HfO₂ on InGa₃Zn₂O₈ (both amorphous), Ga atom (bonded to 4 O at 1.82 to 1.95 Å; 2.5 Å from the defect's centre; 5.1 Å into the amorphous InGa3Zn2O8 from the interface) at an O vacancy (charge +2; 4.1 Å into the amorphous InGa3Zn2O8 from the interface) in a stack | HSE06 (remark: one small model of the interface; includes a wider rearrangement of the stack; atoms move off their sites) | ground-state intrinsic atomic orbital charge q_IAO of Ga: 1.04 e
Al₂O₃ on InGa₃Zn₂O₈ (both amorphous), Ga atom (bonded to 4 O at 1.79 to 2.09 Å and 1 Cl at 2.52 Å; bonded to the added Cl; 0.5 Å into the amorphous InGa3Zn2O8 from the interface) at an O vacancy with added Cl (charge +1; 0.8 Å into the amorphous InGa3Zn2O8 from the interface) in a stack | HSE06 (remark: one small model of the interface) | ground-state intrinsic atomic orbital charge q_IAO of Ga: 1.03 e